Computed values

* Sr2Au6AgZn (C2/m), neutral Sr vacancy, 30-atom cell: HISS DOS within ~0.4 eV of E_F 0.288 states/eV per atom